Computed values

ωB97M-V/SMD//B3LYP-D4 with no outer waters and a literature proton hydration energy predicts that the aqueous half-reaction [Co(C2H7NO)(H2O)4]³⁺ + e⁻ ⇌ [Co(C2H7NO)(H2O)4]²⁺ (ligand, in any protonation state: ethanolamine) (remark: this method missed its lab check; the method's mean absolute error on like measurements is 0.49 V) has a standard-state reduction potential referenced to SHE of 2.35 V.